Calculated properties

DFT (LDA) run on Hf₂TaSSe₅, S_Se⁰ defect (site 2 of 5) in a sheet, 27-atom cell (remark: doubtful) finished: E_vac − E_F = 5.18 eV
PET-MAD-S 1.6 (machine-learned potential) run on platinum palladium boride Pt₆Pd₂B (space group Fm3̄m), Al_Pt defect, 1 in 24 finished: substitution energy E_sub = -1.96 eV
DFT-r2SCAN run on cadmium telluride (CdTe) finished: lattice parameter along the a axis = 6.563 Å [measured: a = 6.48 Å (β, cubic)]
HISS run on ordered ZnS₀.₈Te₀.₂ (100) (space group I4̄), 17.4 Å film finished: calculated min. direct gap = 3.100 eV
sX-LDA run on AcAt₃, (0001) film, about 12 Å thick, with I for the outermost At finished: calculated min. direct gap = 2.998 eV
PBEsol+D3(BJ) run on ordered Cd₀.₈Hg₀.₂S₀.₈Se₀.₂ (010) (space group Imm2), 8.3 Å film finished: E_vac − E_VBM = 5.54 eV
N12 run on LuY₂Fe₉ intermetallic (space group R3̄m) finished: DOS within ~0.4 eV of E_F = 1.131 states/eV per atom, spin polarization near E_F = -21.67 %, maximum spin magnetic moment on a single atom = 2.156 Bohr magnetons
DD-RSH-CAM run on CuBSSe (space group Cc), Cl_S defect, 1 in 10 finished: calculated widest band gap in the vicinity of the Fermi level = 1.220 eV, calculated E_gap (HOMO-LUMO) = 1.187 eV, net μ_spin per cell = 1 Bohr magnetons, maximum spin magnetic moment on a single atom = 0.243 Bohr magnetons
r2SCAN+rVV10 run on V2Cr2GaSe8 (space group Imm2) (remark: doubtful: the cell's symmetry or starting geometry may have kept it from a lower structure) finished: calculated energy gap = 0.00 eV
v2-sregTM run on yttrium platinum silicide YPt₂Si (space group Pnma) finished: DOS within ~0.4 eV of E_F = 0.372 states/eV per atom
DFT-PBEsol run on Ti3C2Si (space group P63/mmc), Mg substituting for Si, 1 in 8 finished: DOS within ~0.4 eV of E_F = 0.327 states/eV per atom
r2SCAN+D3(BJ) run on lanthanum yttrium bismuth telluride LaYBiTe (space group R3m), Se_Te defect, 1 in 7 finished: DOS within ~0.4 eV of E_F = 0.445 states/eV per atom
r2SCAN+D3(BJ)+SOC run on Ga5AlN3Sb3 (space group Cm), (010) surface, 16.7 Å film finished: E_vac − E_VBM = 4.83 eV
DFT-r2SCAN run on rubidium yttrium indium iodide RbYIn₂I₆ (space group R3), V_I⁰ defect (2-fold site), 30-atom cell finished: mean outward NN displacement Δr around the defect = 0.654 Å, maximum host-atom displacement Δr_max = 2.490 Å
DFT-PBEsol run on Cs2TcBr6, (110) film, about 11 Å thick (on the ordered crystal's own axes), with Cl for the outermost Br finished: E_vac − E_F = 5.28 eV
HISS run on Hf₄Ru₃Ir intermetallic (space group I4/mmm), (100)-oriented surface, 9.1 Å film finished: DOS within ~0.2 eV of E_F = 0.409 states/eV per atom
SOGGA11 run on tungsten (W), Pt_W defect, 1 in 32 (remark: doubtful: it includes the strain energy of another functional's geometry) finished: substitution energy E_sub = 0.69 eV
DFT-r2SCAN run on L10 CoPt (space group P4/mmm), Mn_Co defect, 25% Mn finished: DOS within ~0.4 eV of E_F = 0.677 states/eV per atom, spin polarization near E_F = -37.68 %, net μ_spin per cell = 11.17 Bohr magnetons, maximum spin magnetic moment on a single atom = 3.768 Bohr magnetons
DFT-PBEsol run on Hf₅Zr₂C₃N₄ (space group Cm), Ti_Zr defect (next to 3 C and 3 N), 1 in 6 finished: DOS within ~0.4 eV of E_F = 0.247 states/eV per atom
DFT-r2SCAN run on Sc₄Ir₂In intermetallic (space group R3̄m), V_Sc⁰ defect (10-fold site), 49-atom cell finished: DOS within ~0.4 eV of E_F = 0.602 states/eV per atom
r2SCAN+D3(BJ) run on Mo₄ReS₉Te (space group Cm), sheet, 2 layers finished: DOS within ~0.2 eV of E_F = 0.318 states/eV per atom, spin polarization near E_F = 8.87 %, maximum spin magnetic moment on a single atom = 0.451 Bohr magnetons
DFT-r2SCAN run on ordered Rb₀.₅Na₀.₅PbSb₀.₇₅As₀.₂₅ (space group Cm) (remark: doubtful) finished: m_e* = 0.25 m₀
DFT-r2SCAN run on scandium palladium arsenide ScPd₄As₂ (space group P4₂/mnm), (001)-oriented surface, 4.0 Å film finished: surface energy γ = 1.15 J/m^2
SG4 run on In2AlF6 (space group C2/m), (010) surface, 10.8 Å film finished: calculated energy gap = 0.00 eV
DFT-PBEsol run on MgBe₃C₄N₈ (space group I222) finished: crystal density = 2.116 g/cc, average nearest-neighbor distance = 1.376 Å, lattice parameter along the a axis = 4.337 Å, b-axis lattice constant = 8.725 Å, lattice parameter c = 8.768 Å, average distance between Be and its 4 nearest neighbours = 1.735 Å
vdW-DF2 run on SrInN (space group P4/nmm), (100) surface, 7.7 Å film (remark: doubtful: it includes the strain energy of another functional's geometry) finished: surface energy γ = 0.69 J/m^2
TM run on mercury gallium selenide HgGa₂Se₂ (space group C2/m), (010)-oriented surface, 3.7 Å film finished: electron affinity χ = 3.75 eV
MACE-MPA-0 (machine-learned potential) run on ScCoPt₂ intermetallic (space group P4/mmm) finished: average volume per atom = 15.2 Å^3/atom
DFT-PBEsol run on nickel tantalate (NiTa₂O₆) (space group P4₂/mnm), Ag_Ta defect, 1 in 8 (remark: doubtful: the moment doesn't fit the electron count, so bands are partly filled on this k-mesh) finished: calculated E_gap (HOMO-LUMO) = 0.000 eV
DFT-HSE06 run on magnesium beryllium cadmium sulfide Mg₂BeCdS₄ (space group R3m), In_Cd defect (site 1 of 2), 1 in 6 finished: calculated widest band gap in the vicinity of the Fermi level = 1.792 eV, calculated E_gap (HOMO-LUMO) = 0.649 eV, net μ_spin per cell = 0.999 Bohr magnetons, maximum spin magnetic moment on a single atom = 0.291 Bohr magnetons
B1WC run on Na2SrSnCl6 (space group R3) finished: calculated widest band gap in the vicinity of the Fermi level = 4.820 eV, calculated E_gap (HOMO-LUMO) = 4.820 eV
MACE-MPA-0 (machine-learned potential) run on Ti₄InAg₅Al₆ intermetallic (space group Fmmm) finished: heat of formation = -0.19 eV per atom